At the r2SCAN+rVV10, harmonic level, Cs2Rb3AgSb2 (space group R-3m, #166) (element: Rb) shows a lowest optical phonon at Γ (negative if imaginary) by r2SCAN of 35 cm⁻¹, a highest phonon at Γ without the LO shift by r2SCAN of 184 cm⁻¹, a lowest phonon among the waves that double the cell (negative if imaginary) by r2SCAN of 15 cm⁻¹, a most imaginary phonon (negative, or 0 if there is none) by r2SCAN of 0 cm⁻¹, a top of the phonon spectrum by r2SCAN of 192 cm⁻¹ and a mean phonon frequency by r2SCAN of 66 cm⁻¹.